DFT results

compound, space group, theory, resistivity times mean free path along worst axis [×10⁻¹⁶ Ω m²], spin polarisation of current [%]
VNi9Al2, P4/mmm, r2SCAN, 33.5, 1